{"compound": "rhombohedral BiNbLi2O6", "space_group": "R3, #146", "method": "TPSS", "calculated band gap [eV]": 0.17}
{"compound": "Li2NiMn3O8", "space_group": "R-3m", "system": "-1% biaxial strain in the (0001) plane", "method": "LDA+U", "remark": "not the ground state", "calculated band gap [eV]": 0.51}
{"compound": "monoclinic SnGeSi5C5", "space_group": "Cm, #8", "system": "biaxial ε∥ = +2%, (001) plane", "method": "DFT (PBEsol)", "mean atomic volume [Å³ per atom]": 17.3}
{"compound": "ilmenite-type SnCaO3", "method": "DFT (PBEsol)", "electron effective mass m* [mₑ]": 0.37}
{"compound": "sulvanite-type NbCu3Te4", "method": "DFT (PBEsol)", "lowest Γ-point phonon frequency excluding acoustic modes (imaginary reported as negative) [cm-1]": 63.55, "⟨ε∞⟩": 10.67, "isotropically averaged refractive index n(λ → ∞)": 3.266, "linear birefringence (e-ray index minus o-ray index)": 0.000}
{"compound": "tetragonal perovskite TiPbO3", "system": "+3.6% (100) biaxial strain, out-of-plane dimension fixed", "method": "hybrid DFT (HSE06)", "remark": "doubtful: it includes the strain energy of another functional's geometry", "strain energy per atom [meV atom⁻¹]": 10.09}
{"compound": "hexagonal Sn2SrBaS6", "space_group": "P-6m2, #187", "method": "DFT (PBE)", "E_form [eV atom⁻¹]": -0.93}
{"compound": "trigonal Sc2Ge2Te5", "space_group": "P-3m1, #164", "system": "uniaxial ε_[0001] = -3.6%, ε⊥ = 0", "method": "rev-vdW-DF2", "strain energy per atom [meV atom⁻¹]": 7.529, "uniaxial stress (tension positive) [GPa]": -2.463}